Calculated properties

Q: What does transition-state theory with Eckart tunneling on PW6B95-D3(BJ)//ωB97X-D3(BJ) give for the AlCl2 + HCl abstraction channel of the gas-phase H + AlCl3 reaction?
A: The log10 rate constant (cm3 molecule-1 s-1, 100 °C, high-P limit) is -17.6, the log10 rate constant (cm3 molecule-1 s-1, 200 °C, high-P limit) is -16.0, the log10 rate constant (cm3 molecule-1 s-1, 300 °C, high-P limit) is -15.0 and the log10 rate constant (cm3 molecule-1 s-1, 400 °C, high-P limit) is -14.2.

Task: estimate the RPBE result for the Rh_5 cluster on Ru(0001) with a 1/4 ML (2×2) O overlayer in hcp hollow sites (lowest form found, unreacted with the surface) (remark: the same calculation in r2SCAN+rVV10 missed its lab check; rests on an intact structure that is metastable against reacting with the surface; a cluster reacted with the surface in this method).
Answer: Eb = [n E_adatom/slab − E_cluster/slab − (n − 1) E_slab]/n 0.52 eV, ΔE per atom relative to bulk metal 0.98 eV, per-atom atomisation energy of the adsorbed cluster into gas-phase atoms, leaving the clean slab 4.00 eV and E_frag (3 + 2 atoms, fragments adsorbed) 0.76 eV

Task: estimate the ωB97M-V//ωB97X-D3(BJ) result for electron-impact dissociative attachment of MoOCl2 gas forming MoOCl and Cl⁻ (remark: not checked against measurements).
Answer: thermochemical reaction threshold ΔE(0 K) 0.82 eV

Q: What does HSE06-D3(BJ)//r2SCAN+rVV10 give for the reaction Zr(hfac)2* + 2 F* → ZrF2(hfac)2(g) at the added Zr atom (originally bonded to 6 F) on β-ZrF4(100) with one added ZrF4 unit (1.54 nm² cell) (remark: not checked against measurements)?
A: The energy change on desorption of the etch product is 2.13 eV.